DFT results

Si, complex formed by S on a lattice site and C on a lattice site (S_Si–C_Si), charge +1, spin 1/2, about C3v symmetry, nucleus: C with 3 Si at 1.91 Å, part of the defect and with the most spin by PBEsol on HSE06 geometries (remark: sensitive to the k-mesh) → site spin magnetisation (Voronoi-cell integration) 0.191 electrons
cuprostibite (Cu2Sb) by r2SCAN + Boltzmann transport (remark: this method missed its lab check) → ρa(295 K), phonon-limited 8.69 μΩ·cm, ρph along the c axis at 295 K 11.0 μΩ·cm, ρph,avg at 295 K (average over directions) 9.34 μΩ·cm
a-In–Ga–Zn–O with cation ratio In:Ga:Zn = 2:1:2, In atom (neighbours O at 2.12, 2.15, 2.17, 2.20 and 2.24 Å; nearest metal Ga at 2.96 Å; 2.19 Å from the defect) at an O vacancy (charge +1; the missing O was bonded to 2 In and 2 Zn; nearest metals Zn at 1.8 Å, Zn at 1.9 Å, In at 2.2 Å, In at 2.6 Å and Ga at 3.3 Å) by HSE06 on r2SCAN geometries (remark: a learned potential made the glass; it may ionize in a larger cell; this form is never the stable one in HSE06) → spin-up minus spin-down s-electron count in the atomic PAW sphere 0.011 electrons, np↑ − np↓ within the atomic PAW sphere 0.011 electrons, d component of the site-projected spin magnetisation (PAW sphere) 0.006 electrons
amorphous WO3 with 4.1 OH/nm² (model of the native oxide on W), reaction pyridine → C5H4N* + H* (by C-H scission), cell footprint 1.46 nm², gas pressure set to 10 Pa by transition-state theory on ωB97M-V//r2SCAN+rVV10 (remark: r2SCAN+rVV10 missed its lab check on sticking probabilities; a lower path may exist; one patch of a glass that a learned potential made; the product can fall back, so it assumes a further step that takes 1 s; with estimated vibrations) → lg(r_net / s⁻¹) per site, competing pathways excluded, T = 150 °C -22.1, lg(r_net / s⁻¹) per site, competing pathways excluded, T = 250 °C -17.9, lg(r_net / s⁻¹) per site, competing pathways excluded, T = 350 °C -16.6, lg(r_net / s⁻¹) per site, competing pathways excluded, T = 450 °C -16.0